Computed values

formula & symmetry & system & functional & result \\
\hline
K2GeBr4 & C2/m & -0.5% biaxial strain in the (001) plane & r²SCAN & lowest optical-branch frequency at the BZ center (negative for an imaginary mode) -68.30 1/cm; mean electronic dielectric constant ε∞ 3.747; direction-averaged n(0) 1.936 \\
BiZnNa & P6_3mc, No. 186 & - & PET-OMat-S (machine-learned potential) & lowest optical-branch frequency at the BZ center (negative for an imaginary mode) 51.85 1/cm \\
SiS & Cmc21 & +3% biaxial strain in the (010) plane, other dimensions held & HSE06+D3(BJ) & lowest optical-branch frequency at the BZ center (negative for an imaginary mode) 47.61 1/cm \\
La4Hg3Zn & P4/mmm & at 8 GPa & GGA-PBEsol & lowest optical-branch frequency at the BZ center (negative for an imaginary mode) 44.93 1/cm \\
NaTaOCl4 & C2 & -1.6% biaxial strain in the (100) plane & MACE-MPA-0+D3(BJ) (machine-learned potential) & lowest optical-branch frequency at the BZ center (negative for an imaginary mode) -44.03 1/cm \\
GaTiZr4 & P4/mmm, No. 123 & - & HSE & lowest optical-branch frequency at the BZ center (negative for an imaginary mode) 76.50 1/cm \\
BaY3Al8 & P3m1 & - & PET-OMat-S (machine-learned potential) & lowest optical-branch frequency at the BZ center (negative for an imaginary mode) 95.95 1/cm \\
HgK2Te & Fm-3m, No. 225 & - & GGA-PBEsol & lowest optical-branch frequency at the BZ center (negative for an imaginary mode) 38.88 1/cm; mean electronic dielectric constant ε∞ 7.015; direction-averaged n(0) 2.649; refractive index difference ne − no 0.000 \\
CaCdYZn & P4mm & - & PET-OMat-S (machine-learned potential) & lowest optical-branch frequency at the BZ center (negative for an imaginary mode) 92.80 1/cm \\
CS2 & Pa-3, No. 205 & - & MACE-MPA-0+D3(BJ) (machine-learned potential) & lowest optical-branch frequency at the BZ center (negative for an imaginary mode) 23.39 1/cm \\
Mo3Nb5 & P4/mmm, No. 123 & under 6 GPa & r²SCAN & lowest optical-branch frequency at the BZ center (negative for an imaginary mode) 55.73 1/cm \\
RhKSSe & R3m, No. 160 & - & GGA-PBEsol & lowest optical-branch frequency at the BZ center (negative for an imaginary mode) 99.80 1/cm; lattice thermal conductivity (κxx + κyy + κzz)/3 at room temperature 7.721 W m-1 K-1; lattice contribution to the thermal conductivity normal to the c axis at room temperature 10.47 W m-1 K-1; κL along the c axis at room temperature 2.216 W m-1 K-1; average lattice thermal conductivity of the isotopically pure crystal at room temperature 7.886 W m-1 K-1 \\